[transition-state theory on r2SCAN+rVV10 (no better than guessing on published processes)] bare Ru(0001) vs. a-SiO₂ (4.1 OH/nm²), initial uptake of Co(CO)3(NO) with no inhibitor, 10 Pa precursor partial pressure (remark: this method missed its lab check on sticking probabilities; first steps on ideal surfaces, not a film's selectivity; one patch of a glass that a learned potential made; the slab has a lower form; this approach missed its lab check on selectivity; uptake on Ru(0001) may be too high): log10 of the relative uptake rate on Ru(0001) versus SiO₂ at 150 °C = 14.7, log10 of the relative uptake rate on Ru(0001) versus SiO₂ at 250 °C = 12.6, log10 of the relative uptake rate on Ru(0001) versus SiO₂ at 350 °C = 11.0